First-principles data

ωB97M-V/C-PCM//B3LYP-D4 run on Ga-N bond breaking by HCl(aq) in GaN modeled as a GaF2(H2O)-NHGa(OH)2(H2O) cluster, route starting with metal binding of the new group, in 1 M pre-associated etchant with 3 extra explicit solvent waters (remark: this method missed its lab check; the change with temperature is unreliable; the metal has fewer neighbors than in many solids, so may react far more easily than its film; the metal may hold too few waters; ωB97M-V's barriers on metals are below measured ones; forms with a further bridge, which can be much lower, were left out) finished: log10 of the Eyring rate constant per bond (s⁻¹) at 80 °C and 1 M preassociated etchant = 4.3
r²SCAN run on (001) CuAl2 surface (space group I4/mcm), C16 structure, 16.8 Å slab, relaxed in the 1×1 cell, cut between atomic planes 1.20 Å apart, with Cu outermost on one side and Al on the other, on the side cut with Al outermost, for the outermost Al atom finished: nearest-neighbor Al–Cu distance (larger of 2 distinct values) = 2.455 Å